## AgAl [No. 59], neutral aluminum-site vacancy (VAl), periodic cell with 32 atoms
WC results
density of electronic states g(E) within roughly 0.4 eV on either side of the Fermi level: 0.272 states/eV per atom